DFT results

shorted capacitor of wurtzite Al0.67Sc0.33N (0001) on Pt(111) and under Ti(0001), 8 cation planes thick, ordered alloy with zigzag chains of the rarer cation, fcc Pt and hcp Ti strained to fit the film, single domain, polarized away from the top interface, at the interface that the polarization points toward
functional: r2SCAN+rVV10
remark: not checked against measurements; an electrode reconstructed; an interface reacted
number of contacts from film Al to electrode Pt, normalized by interface area: 7.2 per nm²
shortest Al(film)–Pt(electrode) distance: 2.52 Å
mean contact distance between the film's aluminum and the electrode's platinum atoms: 2.53 Å
number of contacts from film Sc to electrode Pt, normalized by interface area: 14.5 per nm²
shortest Sc(film)–Pt(electrode) distance: 2.70 Å
mean contact distance between the film's scandium and the electrode's platinum atoms: 3.11 Å